DFT results

Calculations on wurtzite GaN with Be on 8.33% of the cation sites and Hf on 8.33% of the cation sites (stress-free, one quasi-random Ga40Be4Hf4N48 cell) with DFT-r2SCAN (remark: not checked against measurements) yield a kt2 (electromechanical coupling) of 2.2 %. With HSE06 on r²SCAN geometries, we obtain for an O atom (bonded to 1 In and 2 Ga; 2.47 Å from the defect) at an O vacancy holding one H (charge +1; as H on metal; the missing O was bonded to 1 In and 3 Ga; nearest metals Ga at 1.9 Å, Ga at 2.1 Å, Ga at 2.5 Å, In at 2.5 Å and Ga at 3.2 Å) in a-InGaZnO (In:Ga:Zn = 1:4:1) (remark: such values missed their lab check; a learned potential made the glass) a ¹⁷O quadrupole coupling constant (C_Q) of 5.76 MHz. With PBEsol ΔSCF on r²SCAN geometries, we obtain for an O atom (bonded to 1 Mg at 1.92 Å, 1 Hf at 1.95 Å and 1 Ti at 1.96 Å; bonded to the added Mg; 2.0 Å into the monoclinic HfO2(010) from the electrode's outer plane) at Mg on Hf's site (3.2 Å into the monoclinic HfO2(010) from the electrode's outer plane) in a stack of monoclinic HfO2(010) sandwiched between TiN(001) electrodes (remark: atoms' shifts narrowly missed their lab check; one small model of the interface; the stack has a lower, rebuilt form) an O 1s chemical shift relative to the same atom in the absence of the defect of -0.75 eV, a ΔEB^initial(O 1s) vs. the same atom without the defect of -0.68 eV and a final-state contribution to the O 1s core-level shift relative to the same atom without the defect of -0.07 eV. With PBEsol on HSE06 geometries, we obtain for a vacancy on the oxygen sublattice complexed with zirconium-site titanium in baddeleyite (ZrO2) (charge +1, spin 1/2, on the O site with 3 Zr at a mean 2.09 Å, about C1 symmetry, nucleus: O with 1 Ti at 2.09 Å and 3 Zr at 2.16 to 2.30 Å, 2.09 Å from the atom with the most spin) a Fermi contact hyperfine coupling a_iso of ¹⁷O of 2.77 MHz, an axial component of the ¹⁷O hyperfine tensor, (A∥ − A_iso)/2 of -1.33 MHz, a ¹⁷O nuclear quadrupole coupling e²Qq/h of 1.23 MHz and an atomic spin population (Voronoi partitioning) of 0.009 electrons. With ωB97M-V//ωB97X-D3(BJ), we obtain for the gas-phase dissociation Se(OiPr)2⁻ → Se(OiPr) + OiPr⁻ (remark: not checked against measurements) a dissociation energy at 0 K of 1.52 eV. With one-shot HSE06 on r²SCAN+rVV10 orbitals and geometries, we obtain for a free-standing (110) slab of monoclinic (P21/c) Hf0.5Zr0.5O2 with 8 cation layers (alternating Hf and Zr planes, 1 O adsorbed as peroxide on each surface per 38 Å² cell) (remark: not checked against measurements; the k-mesh can miss a band edge) an EA (bulk band edge, higher-vacuum-level surface) of 1.87 eV and an electron affinity χ of the lower-E_vac face, referenced to the bulk conduction band minimum of 1.78 eV. Calculations on an In atom (with a share of the trapped electrons; neighbours O at 2.09, 2.22, 2.24 and 2.27 Å; nearest metal Ga at 2.66 Å; 2.82 Å from the defect) at an O vacancy holding one H (charge -1; as H on metal; the missing O was bonded to 1 In and 2 Ga; nearest metals Ga at 2.0 Å, Ga at 2.2 Å, In at 2.3 Å, In at 2.8 Å and In at 3.5 Å) in In-Ga-O in the amorphous phase (In:Ga at. ratio 1:1) with DFT-r2SCAN (remark: not checked against measurements; a learned potential made the glass; metals trap two of the electrons, and in HSE06 such forms are almost never as stable as charge +1; includes a lasting rearrangement of the glass; without the cell's charged background, about 0.2 eV higher per unit of positive charge; with the core hole its sign may differ) yield an initial-state In 1s core-level binding energy shift relative to the In average in the defect-free film of 0.27 eV and an initial-state ΔBE(In 1s) vs. the same atom without the defect of 0.29 eV. Calculations on cobalt diffusion via vacancies in Ag [Fm-3m, no. 225] (substituting for Ag, as a complex with a vacant Ag site) with DFT-r2SCAN (remark: this method missed its lab check on differences between solutes) yield an intrinsic diffusion activation energy (equilibrium vacancies) of 1.52 eV and an activation energy for diffusion with a frozen-in vacancy concentration of 0.67 eV. With rev-vdW-DF2, we obtain for SiCl2I2 adsorbed on Ni/Si-terminated NiSi(010) (axes b < a < c) an adsorption zero-point energy difference, adsorbed minus free state of 0 eV, a net Bader charge of the adsorbate of -0.07 e, a ΔWF on adsorption, 1.16 nm² per adsorbate of -0.41 eV and a highest harmonic wavenumber of the adsorbate of 549 cm^-1. With DFT-r2SCAN, we obtain for an O atom (bonded to 4 In; 2.76 Å from the defect) at interstitial H (charge -1; as H on metal; nearest metals Zn at 1.7 Å, In at 2.0 Å, Zn at 2.5 Å, In at 3.1 Å and In at 3.3 Å) in In-Zn-O in the amorphous phase (In:Zn at. ratio 2:1) (remark: not checked against measurements; a learned potential made the glass; usually not the lowest form at this charge; includes a lasting rearrangement of the glass; without the cell's charged background, about 0.2 eV higher per unit of positive charge; with the core hole its sign may differ) an initial-state O 1s core-level binding energy shift relative to the O average in the defect-free film of 0.48 eV and an initial-state ΔBE(O 1s) vs. the same atom without the defect of -0.21 eV. Calculations on the O PKA in SiO2 (α-quartz type, 2-fold Si coordination, 180 atoms per supercell, 0 K, a single 51.4 eV knock-on event about 3° off the compression direction of one of the atom's bonds, at 3° to the vector to a bonded atom and 71° to the c axis, aimed 0.1 Å wide of the Si atom 1.6 Å downrange) with r²SCAN molecular dynamics (remark: the pseudopotentials are a few % off in the closest collision) yield a displacement of the primary knock-on atom from its lattice site at 313.14 fs of 3.80 Å, a displacement of the primary knock-on atom from its lattice site at 470.82 fs of 3.72 Å and a displacement of the primary knock-on atom from its lattice site at 702.04 fs of 3.84 Å. With optB88-vdW//rev-vdW-DF2, we obtain for atomic N adsorbed on Mo(110) precovered with 1.1 PhMe per nm² (1.75 nm² cell) (remark: the same calculation in rev-vdW-DF2 missed its lab check on clean surfaces; the clean surface's cell may differ in width) a change in adsorbate binding energy from the clean surface (positive = weakened, negative = strengthened) of -0.04 eV. Calculations on Hf-for-Zr substitution in amorphous Ru50Zr50 (arithmetic mean over sites) with DFT-r2SCAN (remark: a learned potential made the glass) yield a net Bader charge of Hf of 1.44 e, a Bader volume of Hf of 14.6 Å^3, a magnetic moment per Hf atom of 0 μB and a dNN of Hf of 2.55 Å. Calculations on AlHCl2* → AlHCl* + Cl*, Al/Cu-terminated θ-CuAl2(101) with harmonic transition-state theory on RPBE//rev-vdW-DF2 yield a log10 of the rate constant of the forward reaction in s⁻¹ at 200 °C of 11.7, a log10 of the rate constant of the forward reaction in s⁻¹ at 300 °C of 12.0, a log10 of the rate constant of the forward reaction in s⁻¹ at 400 °C of 12.2, a lg(k_rev/s⁻¹) at 300 °C, site-normalised, unit coverages of 10.5 and a log10 of the probability of reaction per surface impingement from the gas at 300 °C of 0.0. Calculations on a Zn atom (bonded to 4 O at 1.90 to 2.06 Å) in In-Zn-O in the amorphous phase (In:Zn at. ratio 1:2) (quenched, defect-free, sample ID 4) with HSE06 on r²SCAN geometries (remark: such values missed their lab check; a learned potential made the glass) yield a nuclear quadrupole coupling constant C_Q of ⁶⁷Zn of -19.1 MHz. Calculations on the aqueous cleavage of the Si-N bond of Si(CH3)3-NHSiH3 (a cluster model of SiCN) by HF with H3PO4 (3 further explicit waters, etchant at 1 mol/L, its parts already together, direct path with no adduct) with r²SCAN-D4/SMD//B3LYP-D4 (remark: this method missed its lab check; a lower path may exist; ωB97M-V's Si-N barriers are far below those from measured etch rates) yield a Gibbs free energy of activation ΔG‡ at 25 °C for the greatest climb from the reactants or any previously reached minimum of 32.6 kJ mol⁻¹ and a per-bond log10 TST rate (rate in s⁻¹) for 1 M preassociated etchant at T = 25 °C of 7.1. With HISS, we obtain for O vacancy near the amorphous SiO2/amorphous InGaZnO4 interface (model 2) (a-InGaZnO4 side of interface 2, d = 0.5 Å) (remark: one site in one model; a metastable level in HSE06; the defect moves or rebonds away from this site; the same calculation in HSE06 missed its lab check) a +1/0 trap level above the valence band edge of amorphous InGaZnO4 of 2.06 eV. With RPBE on r²SCAN geometries, we obtain for solute Ga atoms in WN [Pm-3m, no. 221] (rich limits from the elemental reference phases or the onset of spontaneous vacancy formation, neglecting secondary compound phases) (remark: not checked against measurements) an equilibrium interstitial diffusion activation energy Q in the W-rich limit, measured from its lowest-energy site of 5.11 eV and an equilibrium interstitial diffusion activation energy Q in the N-rich limit, measured from its lowest-energy site of 5.11 eV. Calculations on Ca on Hf's site next to Ta on Hf's site in monoclinic HfO2 [P21/c] (in its lowest form at each charge) with DFT-HSE06 (remark: the pair may not be bound; the supercell may bias an open shell's anisotropy; a charge isn't stable at this strain; not checked against measurements) yield a (-2/-3) charge transition level above the VBM at -1.5% hydrostatic volume change of 5.738 eV. Calculations on the gas-phase dissociative ionization e⁻ + BMe3(thf) → BMe3⁺ + THF + 2 e⁻ (thf: tetrahydrofuran) with PBE0-D3(BJ)//ωB97X-D3(BJ) (remark: not checked against measurements) yield a minimum energy thermochemically required for the reaction at 0 K of 9.85 eV. With RPBE, we obtain for a vacancy on the calcium sublattice complexed with a carbon interstitial in CaSi [Cmcm, no. 63] (remark: not checked against measurements; only metastable, as the same atoms are lower as a pair) a defect formation energy relative to the lowest-energy C site at the Ca-rich limit where a native defect becomes spontaneous of 3.56 eV, a defect formation energy relative to the lowest-energy C site at the Si-rich limit where a native defect becomes spontaneous of 0.60 eV and an E_f − E_f,min for C sites at mid-range chemical potentials of 1.72 eV. Calculations on the reaction Ti(cyclo[CCHCHCHCH])(CH3)2(Cp)* → Ti(CH3)2(Cp)* + cyclo[CCHCHCHCH]* on Si-terminated TiSi(210) (axes b < c < a) with harmonic transition-state theory on RPBE//rev-vdW-DF2 yield a lg(k_rev/s⁻¹) at 300 °C, site-normalised, unit coverages of -1.5. Calculations on an H atom (of a hydroxyl; nearest O at 0.989 and 1.72 Å; its O has Zn at 2.04 Å (which has 4 O), Zn at 2.06 Å (4 O), In at 2.47 Å (6 O)) at interstitial H (charge +1; as a hydroxyl; nearest metals Zn at 2.4 Å, Zn at 2.4 Å, Zn at 2.5 Å, In at 2.7 Å and Zn at 2.7 Å) in In-Zn-O in the amorphous phase (In:Zn at. ratio 1:5) with DFT-r2SCAN (remark: such values missed their lab check, which had only other elements; a learned potential made the glass) yield a ²H quadrupole coupling constant C_Q of 0.216 MHz and an EFG asymmetry parameter η of 0.05. Calculations on the reaction PHC(CH3)3* → PH* + H* + CH2C(CH3)2(g) (β-hydride elimination; the group's β H atom goes to a surface P atom that is bonded to its site) at two bonded surface atoms (Ga-PHC(CH3)3 and P-H) on otherwise clean (110)-oriented GaP surface (A = 1.25 nm² per surface cell) with HSE06-D3(BJ)//r²SCAN+rVV10 (remark: not checked against measurements) yield a ΔE‡ of 2.77 eV and a reverse barrier from the adsorbed products of 1.56 eV.